First-principles data

Q: What does DD-PBE0 on r2SCAN+rVV10 geometries give for a (001) SrTiO₃/LaAlO₃ perovskite SL (alternating 3 and 1 cation layers, stress-free, space group P4bm) (remark: not checked against measurements)?
A: The theoretical VBM–CBM gap is 3.45 eV.

Q: What does G0W0@PBEsol on r2SCAN+rVV10 geometries give for rutile TiO2 in P42/mnm (remark: not checked against measurements)?
A: The theoretical VBM–CBM gap is 3.56 eV.
In experiments on TiO2 (P42/mnm), the band gap is 3.0 eV (rutile, bulk).

Q: What does HSE06 on r2SCAN+rVV10 geometries give for monoclinic HfO₂, space group P21/c, with La on 12.5% and Nb on 12.5% of cation sites (zero pressure, one Hf₂₄La₄Nb₄O₆₄ SQS) (remark: not checked against measurements)?
A: The theoretical VBM–CBM gap (counting any defect levels) is 4.27 eV.

Task: estimate the HSE06 on r2SCAN+rVV10 geometries result for wurtzite GaN alloyed with Gd at 8.33% of the cation sites ((0001) epitaxial film, +3% biaxial strain, alloy modeled by one Ga₄₄Gd₄N₄₈ SQS) (remark: this method missed its lab check; 4f levels left out).
Answer: theoretical VBM–CBM gap (counting any defect levels) 2.73 eV

Task: estimate the HSE06 on r2SCAN+rVV10 geometries result for wurtzite AlN alloyed with La at 8.33% of the cation sites ((0001) film biaxially strained by -2%, one Al₄₄La₄N₄₈ SQS, P reversal in 48 f.u., lowest path found, path unconstrained).
Answer: theoretical VBM–CBM gap (at the transition state) 4.27 eV

Task: estimate the HSE06 on r2SCAN+rVV10 geometries result for h-BN-like AlN with 33.3% Sc substitution on the cation sublattice, layers constrained to be planar (in-plane lattice fixed to that of wurtzite (0001) at 0% biaxial strain, one Al₃₂Sc₁₆N₄₈ special quasirandom structure) (remark: this method missed its lab check).
Answer: theoretical VBM–CBM gap (counting any defect levels) 2.49 eV

Q: What does r2SCAN give for In-doped monoclinic HfO₂ (P21/c) with In on 18.8% of cation sites and charge-compensating vacancies on 4.69% of O sites (zero pressure, one Hf₂₆In₆O₆₁ SQS) (remark: not checked against measurements)?
A: The theoretical VBM–CBM gap (counting any defect levels) is 3.97 eV.

Task: estimate the HSE06 on r2SCAN+rVV10 geometries result for wurtzite AlN alloyed with Zn and Hf at 8.33% and 8.33% of the cation sites, respectively ((0001) epitaxial film, 0% biaxial strain, alloy modeled by one Al₄₀Zn₄Hf₄N₄₈ SQS) (remark: this method missed its lab check).
Answer: theoretical VBM–CBM gap (counting any defect levels) 3.73 eV

Q: What does r2SCAN+rVV10 give for wurtzite Al₀.₆₇Sc₀.₃₃N alloyed with Y at 8.33% of the cation sites ((0001) epitaxial film, -1% biaxial strain, alloy modeled by one Al₂₈Sc₁₆Y₄N₄₈ SQS) (remark: the same calculation in HSE06 missed its lab check)?
A: The theoretical VBM–CBM gap (counting any defect levels) is 3.51 eV.

Q: What does HSE06 give for wurtzite GaN alloyed with Ca and Ta at 8.33% and 4.17% of the cation sites, respectively (zero pressure, one Ga₄₂Ca₄Ta₂N₄₈ SQS) (remark: this method missed its lab check)?
A: The theoretical VBM–CBM gap (counting any defect levels) is 2.80 eV.

Task: estimate the HSE06 on r2SCAN+rVV10 geometries result for Si:ZrO₂ in the antipolar Pbca phase, 9.38 cation% Si (zero pressure, one Zr₂₉Si₃O₆₄ SQS) (remark: not checked against measurements).
Answer: theoretical VBM–CBM gap (counting any defect levels) 5.06 eV

Q: What does HSE06 on r2SCAN+rVV10 geometries give for RP-phase Ba₂HfO₄ ((001) epilayer with -2% biaxial strain, sp. gr. I4/mmm) (remark: not checked against measurements)?
A: The theoretical VBM–CBM gap is 4.81 eV.

Task: estimate the r2SCAN+rVV10 result for antipolar orthorhombic (Pbca) ZrO2 with Al on 12.5% of the cation sites and Nb on 12.5% of the cation sites (stress-free, one quasi-random Zr24Al4Nb4O64 cell) (remark: not checked against measurements).
Answer: theoretical VBM–CBM gap (counting any defect levels) 3.28 eV

Q: What does HSE06 on r2SCAN+rVV10 geometries give for polar o-phase (Pca21) Hf₀.₅Zr₀.₅O₂ containing uncompensated O vacancies at a site concentration of 3.12% (unstressed, one Hf₁₆Zr₁₆O₆₂ SQS, uniform polarization inversion, SA-type oxygen displacement across the cation planes, Pbcm structure on the path)?
A: The theoretical VBM–CBM gap (at the transition state) is 2.71 eV.

Q: What does HSE06 on r2SCAN+rVV10 geometries give for h-BN-like GaN with 16.7% Sc substitution on the cation sublattice, layers constrained to be planar (in-plane lattice fixed to that of wurtzite (0001) at -1% biaxial strain, one Ga₄₀Sc₈N₄₈ special quasirandom structure) (remark: this method missed its lab check)?
A: The theoretical VBM–CBM gap (counting any defect levels) is 3.39 eV.

Q: What does LDA give for Pca2_1 Hf₀.₅Zr₀.₅O₂:(Gd,Ce) with 6.25% Gd and 3.12% Ce on the cation sublattice and 1.56% charge-compensating V_O on the O sublattice (zero pressure, one Zr₁₅Hf₁₄Gd₂CeO₆₃ SQS) (remark: not checked against measurements; 4f levels left out)?
A: The theoretical VBM–CBM gap (counting any defect levels) is 1.84 eV.